First-principles data

## initially bare amorphous InGaZnO4, after replacing 7.7 O per nm² by 2 Cl each, 1.16 nm² cell
r²SCAN+rVV10 results
remark: a rebuilt layer, which a real surface needn't reach; one patch of a glass that a learned potential made
mean Bader charge (added Cl bonded to 1 Ga): -0.56 e
mean Cl-Ga bond length (added Cl bonded to 1 Ga): 2.116 Å

## Mo(110)/a-Al₂O₃/Mo(110) (+6.2 O/nm²), O atom (bonded to 1 Al at 1.81 Å and 2 Mo at 1.97 to 2.06 Å; 2.5 Å from the defect's centre; 1.3 Å outside the electrode's outer plane) at a Mo vacancy (0.3 Å outside the electrode's outer plane) in a stack
LAK ΔSCF on r²SCAN geometries results
remark: atoms' shifts narrowly missed their lab check; one small model of the interface; the stack has a lower, rebuilt form
core-level O 1s binding-energy shift (relative to the same atom without the defect): -0.67 eV

## reaction Pt(cyclo[C(CH2)CHCHCHCH])* → Pt* + cyclo[C(CH2)CHCHCHCH]* on Si-terminated PtSi(011) (axes b < a < c)
rev-vdW-DF2 results
remark: the saddle has no imaginary mode on a rigid slab
Pt-C distance in the transition state (breaking bond): 3.01 Å
net Bader charge on the adsorbate in the transition state: -1.93 e
zero-point correction to the forward barrier: 0.00 eV

## Ir₅TiMg₂B₂ [P4/mbm, no. 127], r2SCAN lattice parameters and atomic positions
r2SCAN results
ballistic conductance per area (across the (001) plane): 0.444 ×10¹⁵ S/m²
ballistic conductance per area (across the (100) plane): 0.266 ×10¹⁵ S/m²
ballistic conductance per area (across the (110) plane): 0.252 ×10¹⁵ S/m²
ballistic conductance per area (across the (101) plane): 0.431 ×10¹⁵ S/m²
ballistic conductance per area (across the (111) plane): 0.425 ×10¹⁵ S/m²

## an adlayer of CH on Si/Ti-terminated C54-TiSi2(131) (axes a < b < c), 1.11 nm² cell
RPBE//rev-vdW-DF2 results
remark: not checked against measurements
mean formation energy per adsorbate (0.9 per nm², against CH4(g) and H2(g)): 1.21 eV
mean formation energy per adsorbate (3.6 per nm², against CH4(g) and H2(g)): 1.25 eV
mean formation energy per adsorbate (5.4 per nm², against CH4(g) and H2(g)): 1.30 eV
mean formation energy per adsorbate (7.2 per nm², against CH4(g) and H2(g)): 1.38 eV
mean formation energy per adsorbate (9.0 per nm², against CH4(g) and H2(g)): 1.50 eV

## TaN (tantalum mononitride) [P6̄m2, no. 187], vacancy-assisted Mo migration, replacing tantalum, with a tantalum-site vacancy as its partner
r2SCAN results
remark: not checked against measurements; activation energies built on it missed their lab check
migration barrier (within the (001) plane): 3.72 eV
upper bound on the migration barrier (in all three dimensions): 3.86 eV
top of the highest hop in which the guest moves (above the lowest guest-vacancy pair): 3.72 eV

## clean CoSi₂(111) surface with Si-Co-Si trilayer termination, reaction SiMe3(NMe2) → C5H14NSi* + H* (by C-H scission; SiMe3(NMe2) = (dimethylamino)trimethylsilane), 1.10 nm² supercell
rev-vdW-DF2//r²SCAN+rVV10 results
remark: r2SCAN+rVV10 missed its lab check on barriers
activation barrier (from the adsorbed state): 0.66 eV
transition-state energy (relative to the separated reactants): -0.25 eV

## half-Heusler PtMgSb, single-crystalline, specularity parameter p = 0, average over crystal orientations
PBEsol + a Boltzmann size-effect model results
remark: not checked against measurements; its bulk resistivity comes from a calculation that missed its lab check
square-wire resistivity at 295 K (5 nm wide): 34.3 μΩ cm
square-wire resistivity at 295 K (10 nm wide): 22.9 μΩ cm
square-wire resistivity at 295 K (20 nm wide): 17.1 μΩ cm
square-wire resistivity at 295 K (50 nm wide): 13.8 μΩ cm

## the gas-phase dissociation AlF(OH) → Al(OH) + F
CCSD(T)//ωB97X-D3(BJ) results
remark: not checked against measurements
bond dissociation energy at 0 K: 4.63 eV

## the gas-phase silylation Rh(C2H4)2(acac) + Si2H6 → Rh(C2H4)2(SiH3) + SiH3OC(CH3)(CHC(CH3)(O)), acac: acetylacetonate
PW6B95-D3(BJ)//ωB97X-D3(BJ) results
remark: not checked against measurements; a far lower saddle may exist
transition-state enthalpy at 298 K (relative to the separated reactants, singlet path, step 1 of 2): 43.0 kJ/mol

## Si(100)-(2×1) slab with one OH at the same end of every dimer in a row and one H at the opposite end, surface Si atom (bonded to H and 2 Si, and to Mo of the adsorbate; 1.5 Å below the adsorbate-free surface's top heavy atom) beside reacted MoO2Cl2 (inserted into a surface Si-Si bond), θ = 0.85 nm⁻²
r²SCAN ΔSCF on r²SCAN+rVV10 geometries results
remark: its lab check passed, but had no case like this; other products may be lower
core-level Si 2p3/2 binding energy (from the vacuum level of the adsorbate-free surface, calibrated to one measured line): 103.73 eV
core-level Si 2p3/2 binding-energy shift (relative to the substrate's own line): 0.16 eV
initial-state part of the Si 2p3/2 shift (relative to the substrate's own line): 0.06 eV
final-state (screening) part of the Si 2p3/2 shift (relative to the substrate's own line): 0.10 eV

## SiO₂(101) surface (α-cristobalite) bearing 4.9 OH/nm² as single silanols, reaction O-H* + O-HfCl3* → (O)2HfCl2* + HCl (later ligand exchange; following O-H* + HfCl4 → O-HfCl3* + HCl; the grafted Hf is bonded to one O and one OH of the surface), 1.63 nm² surface cell
r²SCAN+rVV10 results
length of the new Hf-O bond in the product: 1.92 Å